Simulation summary

crystal, space group, theory, calculated smallest direct gap [eV]
Bi₂ScO₄Cl, P4/mmm, hybrid DFT (HSE06), 2.86